DFT results

[GGA-PBEsol] KAuBr₂ (P6₃/mmc, hexagonal): CBM effective mass = 0.57 m_e
[r²SCAN] HfSeH₂ (R3m, rhombohedral) (remark: doubtful): CBM effective mass = 0.32 m_e
[r²SCAN] Mg₂SnGeN₄ (Pc, monoclinic): CBM effective mass = 0.22 m_e
[TASK] Sc3In2GaN6 (P-3m1): CBM effective mass = 0.67 m_e
[HSE] Al₅As₄Sb (I-4m2, tetragonal) (remark: doubtful): CBM effective mass = 0.34 m_e
[r²SCAN] NaLiS (F-43m, cubic): CBM effective mass = 0.37 m_e
[PBEsol+D3(BJ)] KAlSnO₄ (I-4, tetragonal): CBM effective mass = 0.49 m_e
[HSE] MgCd2ZnTe4 (R3m): CBM effective mass = 0.12 m_e
[AK13] Pb4Mg3Se2Te5 (R3m): CBM effective mass = 0.99 m_e
[rMGGAC] As2OS2 (P1): CBM effective mass = 0.35 m_e
[GGA-PBEsol] Ga₇As₆P (I-4m2, tetragonal): CBM effective mass = 0.04 m_e
[EV93] CdAl2SeTe3 (P1) (remark: doubtful): CBM effective mass = 0.22 m_e
[GGA-PBEsol] La₅AgS₈ (F-43m, cubic): CBM effective mass = 0.69 m_e
[MS1] ScGe₂TaO₆ (Amm2, orthorhombic): CBM effective mass = 0.59 m_e
[r²SCAN] RaAuSF (P4/nmm): CBM effective mass = 0.28 m_e
[r²SCAN] HgZn₄Te₃S₂ (P1, triclinic): CBM effective mass = 0.12 m_e
[GGA-PBEsol] Rb₂LiInBr₂Cl₄ (P-1, triclinic): CBM effective mass = 0.60 m_e
[HSE] Cd4SnSiO8 (F-43m): CBM effective mass = 0.25 m_e
[r²SCAN] CuGaSTe (I2₁2₁2₁, orthorhombic): CBM effective mass = 0.12 m_e
[GGA-PBEsol] MgLa₂ZrO₆ (R3, rhombohedral): CBM effective mass = 2.32 m_e
[vdW-DF-cx] Li₅PS (P4/mmm, tetragonal): CBM effective mass = 0.51 m_e
[GGA-PBEsol] LiTiRhGe (F-43m, cubic): CBM effective mass = 0.78 m_e
[optPBE-vdW] Sn₃Ge₃SeSTe₄ (Cm, monoclinic) (remark: doubtful): CBM effective mass = 0.24 m_e
[AM05] MgGeTe₂ (R-3m, rhombohedral) (remark: doubtful: the gap is so narrow that the bands may be inverted): CBM effective mass = 0.19 m_e
[LAK] Mg₂Si₂PSb₃ (C2, monoclinic): CBM effective mass = 0.34 m_e
[vdW-DF2] CaY2S3O (Cm): CBM effective mass = 1.05 m_e
[r²SCAN] RbBaP (P63/mmc): CBM effective mass = 0.34 m_e
[r²SCAN] BeCd₂Zn₅Te₈ (R3m, rhombohedral): CBM effective mass = 0.12 m_e
[r²SCAN+rVV10+SOC] Zr₃Si₄C₇ (R3m, rhombohedral): CBM effective mass = 0.55 m_e
[GGA-PBEsol] MgGaInSe₂Te₂ (C2, monoclinic): CBM effective mass = 0.13 m_e
[WC] CdNb₂O₆ (C2/m, monoclinic): CBM effective mass = 1.64 m_e
[WC] ScTlS₂ (R-3m, rhombohedral): CBM effective mass = 0.85 m_e